* LiIrSe2 [P-3m1]: r²SCAN V/N 18.1 Å^3/atom
* rhombohedral Cd2AuZn3 [R-3m]: LDA DOS within ~0.2 eV of E_F 0.238 states/eV per atom